| compound | symmetry | system | functional | calculated band gap [eV] |
|---|---|---|---|---|
| ordered MoSe<sub>0.5</sub>Te<sub>1.5</sub> | - | isolated sheet, isotropic in-plane strain of +0.75% | PBE+D3(BJ) | 0.00 |
| TaAs | P6<sub>3</sub>mc, No. 186 | - | PW91 | 0.00 |